Calculated properties

crystal  case  theory  remark  charge-state transition level (0/-2) under the CBM [eV]
interstitial O in amorphous InGaZnO4 (cooled at 270 K/ps)  at a site where it rests at charge 0 as a peroxide ion, with O bonded to Ga at 2.10 Å, In at 2.19 Å, Ga at 2.28 Å, and O bonded to In at 2.22 Å, In at 2.24 Å  r²SCAN  a learned potential made the glass; not checked against measurements, and a related check on crystals missed; the RPA puts such levels lower in energy; one site in one model; includes a lasting rearrangement of the glass  1.04